DFT results

Within r2SCAN, cobalt at the titanium position in anatase titania (in its lowest form at each charge) (remark: the supercell may bias an open shell's anisotropy; not checked against measurements) is found to have a lowest of the three principal elastic dipole components, charge -2, Fermi level pinned to the VBM (positive = lattice dilation) of 0.3 eV, a second-largest principal value of the elastic dipole tensor P$_{ij}$ at q = -2 with the Fermi level at the valence band edge (positive sign for expansion) of 8.1 eV and a highest principal component of the elastic dipole tensor, P$_{max}$ (charge state -2, Fermi level at the valence band maximum, positive for expansion of the host) of 8.1 eV.
Within RPBE, tungsten segregated at the Mo(110)∥Ru(0001) coincidence interface (one solute atom per 1.05 nm², matched at 15:16 surface cells, rotated by 24.7°, Ru strained by 3% and 0.9%) (remark: the same calculation in r2SCAN missed its lab check; an idealized interface, with no sites tried inside the Ru) is found to have a Rice-Wang change in work of separation per solute atom, solute on the Mo fracture surface (negative if embrittling) of 0.00 eV.
Sr-doped tetragonal (P42/nmc) Hf$_{0.5}$Zr$_{0.5}$O$_2$ with Sr on 3.12% of cation sites and compensating vacancies on 1.56% of O sites (clamped to the polar phase's (001) plane at 0% biaxial strain, in its own lowest orientation, one quasi-random Zr16Hf15SrO63 cell) was studied in HSE06 on r2SCAN+rVV10 geometries (remark: not checked against measurements; the tetragonal cell is distorted, and is tetragonal only on average), where its calculated VBM–CBM gap (counting any defect levels) equals 5.63 eV.
the elementary step CH$_3$CH$_2$CH$_2$CH$_2$* + * → CH$_3$CH$_2$CH$_2$CH* + H* on Ru(10$\bar{1}$1) was studied in harmonic transition-state theory on rev-vdW-DF2 (remark: this method missed its lab check on barriers), where its log10 of the forward rate constant in s⁻¹ at 200 °C equals 10.2, its log10 of the forward rate constant in s⁻¹ at 300 °C equals 10.7, its log10 of the forward rate constant in s⁻¹ at 400 °C equals 11.1 and its log10 of the backward rate constant in site⁻¹ s⁻¹ at 300 °C and unit coverages equals 6.0.
Within HSE06 on r2SCAN geometries, the (0001) I2 intrinsic stacking fault in indium(III) nitride [#186] (under 2% compressive biaxial strain in the plane) (remark: not checked against measurements) is found to have a fault energy per unit area of 78.6 mJ/m².
The reaction B-O + H2 → B-H + H-O of one molecule with one B-O bond in B/P co-doped amorphous silica (3 B and 2 P per 14 Si, Si$_{28}$B$_6$P$_4$O$_{75}$ supercell) (at one 1.35 Å bond picked as typical, with the attacked B bonded to 3 O, and the leaving O to 1 B and 1 Si at an angle of 142° to the bond, in the product) was studied in r2SCAN+rVV10 (remark: the glass is a bond-switching model), where its net charge on the attacked B by Bader partitioning equals 2.24 e, its q$_{Bader}$(leaving O) equals -1.45 e, its QTAIM charge of the molecule's attacking H atom equals -0.62 e and its partial charge (Bader) on the transferred H equals 0.66 e.
An O atom (bonded to 3 In and 1 Zn at 1.95 to 2.23 Å) in amorphous In-Ga-Zn oxide (In:Ga:Zn = 3:1:2) (defect-free, quenched sample 5) was studied in HSE06 on r2SCAN geometries (remark: such values missed their lab check; a learned potential made the glass), where its oxygen-17 quadrupolar coupling C_Q equals -0.75 MHz.
decomposition of surface-bound CH$_3$NH to CH$_3$* and NH* on Ru/Si-terminated CsCl-type RuSi (110) was studied in r2SCAN+rVV10//rev-vdW-DF2 (remark: not checked against measurements), where its ΔE$_r$ (each adsorbed species calculated separately) equals -0.08 eV.
Within PBEsol, Li$_2$Ni$_{12}$P$_7$ [#174] (r2SCAN structure) is found to have a ρ₀λ product along a (constant mean free path approximation) of 25.5 ×10⁻¹⁶ Ω m², a resistivity–mean free path product for transport along c, constant-λ approximation of 12.0 ×10⁻¹⁶ Ω m² and a ρλ (constant λ, from direction-averaged σ) of 18.5 ×10⁻¹⁶ Ω m².
Within B3LYP-D4/C-PCM with no outer waters, [Co(C$_4$H$_4$O$_5$)(H$_2$O)$_3$](aq) (octahedral, quartet, ligand bound by 1 alcohol OH and 2 carboxyl O, protonated at coordinated alcohol O; ligand, in any protonation state: L-malate) is found to have a length of the O–H bond to the most positive H atom of 0.971 Å, a ZPVE of 422.2 kJ mol⁻¹ and a CN_Co of 6.
The reaction O-H* + Mo(NtBu)2(NMe2)2 → O-Mo(NtBu)2(NMe2)* + HNMe2 (Mo(NtBu)2(NMe2)2 = bis(tert-butylimido)bis(dimethylamido)molybdenum) at a full inhibitor layer of bis(dimethylamino)dimethylsilane (bound by SiMe2(NMe2)2 + H* → SiC4H12N* + C2H7N; 1.8 per nm²), less one molecule per cell, on a-Al$_2$O$_3$ with a surface OH coverage of 7.2 per nm² (1.11 nm² cell) was studied in r2SCAN+rVV10 (remark: not checked against measurements; one patch of a glass that a learned potential made; the slab has a lower form), where its reaction energy from the separated reactants to the adsorbed products equals -1.59 eV and its reaction energy to the fully separated products, referenced to the separated reactants equals -1.41 eV.
gaseous Sn(O)Me (name: methyloxotin) was studied in ωB97X-D3(BJ), where its ZPE equals 0.993 eV, its harmonic wavenumber of the lowest-frequency vibration equals 78 cm⁻¹ and its harmonic wavenumber of the highest-frequency mode equals 3176 cm⁻¹.
Within PBE0-D3(BJ), gaseous [Y(OtBu)3]2 is found to have a dipole moment of the molecule, μ of 0.35 D, a HOMO energy level of -7.00 eV, a calculated HOMO–LUMO gap of 6.43 eV, a ZPVE of 1971.5 kJ mol⁻¹, a S°(298 K) of 1120 J/(mol K) and a harmonic vibrational frequency of the most intense IR band of 1240 cm⁻¹.
Within r2SCAN + T-matrix and Boltzmann transport, antimony at the indium position in zinc-blende indium(III) arsenide [#216] (charge +2, no free-carrier scattering, 1e20 defects/cm³) (remark: this method missed its lab check on dopants that give free carriers; the host's gap nearly or wholly closes in this functional) is found to have a mean rate of pure mass-difference scattering of phonons by defects at 0.5 THz of 0.00024 ns⁻¹, a mean rate of pure mass-difference scattering of phonons by defects at 1 THz of 0.0076 ns⁻¹, a mean rate of pure mass-difference scattering of phonons by defects at 1.5 THz of 0.18 ns⁻¹ and a mean rate of pure mass-difference scattering of phonons by defects at 2 THz of 0.17 ns⁻¹.
Within HISS, aluminum at the hafnium position in monoclinic hafnia [#14] (net spin 1 μB at charge 0 and 0 μB at charge -1) (remark: the same atoms are lower as another defect; the carrier changes its orbital on the way; the host also self-traps holes; such barriers missed their lab check, and real ones can be far lower) is found to have a Marcus barrier for hole capture in charge state -1 of 0.00 eV.
Within PBEsol, wurtzite Al0.67Sc0.33N with B on 16.7% of the cation sites ((0001) film at 0% biaxial strain, one quasi-random Al24Sc16B8N48 cell) (remark: not checked against measurements) is found to have a lattice constant a of 3.222 Å and a c of 4.819 Å.
Ca dissolved interstitially in amorphous silicon nitride SiN:H with 20% H (Fermi level at mid-gap) was studied in r2SCAN+rVV10 on r2SCAN geometries (remark: not checked against measurements; the glass is a bond-switching model; no lower charge was tried; the guest binds to a flaw of the glass in some cells), where its equilibrium charge state equals 0.00 e.
Within r2SCAN+rVV10, polar orthorhombic (Pca21) Hf$_{0.5}$Zr$_{0.5}$O$_2$ with Y on 6.25% of the cation sites and compensating vacancies on 1.56% of the O sites ((111) film at -2% biaxial strain, one quasi-random Hf15Zr15Y2O63 cell, single domain, axis 1 the long one and 3 along the polarization as counted from fluorite) is found to have a clamped-ion piezoelectric coefficient e33 of 0.61 C m⁻², an ionic contribution to the piezoelectric coefficient e33 of -2.42 C m⁻² and a C33 (clamped-ion) of 454 GPa.
Within scalar-relativistic r2SCAN, an isolated pair of neutral Ar and Ga atoms (lowest electronic state found) is found to have an energy spacing of the two most stable electronic configurations identified at an interatomic distance of 3 Å of 0.44 eV and an energy spacing of the two most stable electronic configurations identified at an interatomic distance of 3.25 Å of 0.26 eV.
Within r2SCAN, polar orthorhombic (Pca21) HfO2 with Gd on 3.12% of the cation sites and Nb on 3.12% of the cation sites (stress-free, one quasi-random Hf30GdNbO64 cell, uniform polarization reversal through the tetragonal structure) (remark: the same calculation in r2SCAN+rVV10 missed its lab check; real films switch at far lower fields) is found to have a homogeneous-switching coercive field from the path's steepest slope, forward of 16.7 MV/cm and an intrinsic coercive field from max. dE/dP along the path, backward switching of 15.9 MV/cm.
The reaction Si-N + H2O → Si-OH + H-N of one molecule with one Si-N bond in Si$_4$O$_5$N$_2$ in the amorphous state (at one 1.73 Å bond picked as typical, with the attacked Si bonded to 2 O and 2 N, and the leaving N to 3 Si at angles of 107° and 129° to the bond) was studied in r2SCAN on r2SCAN+rVV10 geometries (remark: barely checked against measurements; a learned potential made the glass; other bonds change too; probably about 0.2 eV too low, to judge by coupled cluster on molecules; includes the molecule's move from another atom, where it may react more easily; the attacked bond doesn't fully break), where its activation barrier ΔE‡ referenced to the molecule's most stable precursor state at the bond equals 1.90 eV.
Within ωB97M-V//ωB97X-D3(BJ), the gas-phase reaction MoOF4 + cyclo[OSiH2OSiH2] → MoO(OSiH2OSiH2F)F3 (second reactant: a molecular model of a siloxane ring of two Si; surface modeled: silica) is found to have a κ$_{Eck}$ at 100 °C for the highest-lying TS of 1, a κ$_{Eck}$ at 200 °C for the highest-lying TS of 1, a κ$_{Eck}$ at 300 °C for the highest-lying TS of 1 and a κ$_{Eck}$ at 400 °C for the highest-lying TS of 1.
Within transition-state theory on ωB97M-V//PBE0-D3(BJ), the gas-phase reaction B(NEtMe)3 → BH(NEtMe)2 + MeN=CHMe (remark: not checked against measurements) is found to have a log10 k∞ (s⁻¹) at 200 °C of -17.6, a log10 k∞ (s⁻¹) at 300 °C of -12.1 and a log10 k∞ (s⁻¹) at 400 °C of -8.2.
Diethyl sulfide adsorbed on methyl-functionalized amorphous SiO$_2$ (model of SiOCH) with 2.8 Si-CH$_3$/nm² and 1.4 OH/nm² (1.45 nm² cell) was studied in r2SCAN+rVV10 (remark: one patch of a glass that a learned potential made; the slab may have a lower form), where its change in the cell's dipole moment on adsorption (positive if its positive end points outward) equals 0.00 e Å, its adsorption-energy ZPE correction equals 0.03 eV and its adsorption entropy ΔS$_{ads}$ at 250 °C and 1 bar, harmonic approximation equals -159 J/(mol K).